DFT results

r2SCAN+SOC predicts that a (0001)-oriented hexagonal Zr-Zn compound ZrZn₃ surface in No. 194 (6.5 Å film) has a surface energy of 1.6 J/m². PBEsol gives the (010) surface of Ti3C in Immm (12.5 Å film) a surface energy of 2.0 J/m². N12 gives the (111) surface of Ni6In2N in Fm-3m (13.0 Å film) (remark: doubtful: it includes the strain energy of another functional's geometry) a surface energy of 1.4 J/m². HSE12s predicts that a (112̄0)-oriented hexagonal Pt-Sn-Bi compound Pt₂SnBi surface in No. 187 (6.4 Å film) (remark: doubtful: it includes the strain energy of another functional's geometry) has a surface energy of 0.9 J/m². HSE06 predicts that a (010)-oriented orthorhombic V-Cu compound V₃Cu surface in No. 65 (5.8 Å film) (remark: doubtful: it includes the strain energy of another functional's geometry) has a surface energy of 2.5 J/m². r2SCAN+SOC predicts that a (010)-oriented orthorhombic ordered In₀.₈Ga₀.₂Te surface in No. 71 (12.3 Å film) (remark: doubtful: it includes the strain energy of another functional's geometry) has a surface energy of 0.2 J/m². MACE-MPA-0 (machine-learned potential) gives a (112̄0)-oriented hexagonal Ir-Ni compound Ir₃Ni surface in No. 187 (8.1 Å film) a surface energy of 2.6 J/m². LDA gives a (112̄0) slab of rhombohedral lanthanum scandium selenide (LaScSe₂) in No. 166 (7.9 Å film) (remark: doubtful: it includes the strain energy of another functional's geometry) a surface energy of 1.1 J/m². SevenNet-l3i5 (machine-learned potential) predicts that the (010) surface of MnP-type IrSi in Pnma (9.7 Å film) has a surface energy of 1.5 J/m². r2SCAN+rVV10 gives a (110)-oriented tetragonal Co-Cu-Al compound CoCu₃Al₄ surface in No. 123 (8.2 Å film) a surface energy of 1.6 J/m². PET-MAD-S 1.6 (machine-learned potential) gives a (110)-oriented tetragonal Pt-Ag compound Pt₅Ag surface in No. 123 (9.8 Å film) a surface energy of 1.8 J/m². r2SCAN+SOC gives a (010)-oriented monoclinic HgZn₃SSe₃ surface in No. 8 (10.0 Å film) (remark: doubtful: it includes the strain energy of another functional's geometry) a surface energy of 0.4 J/m².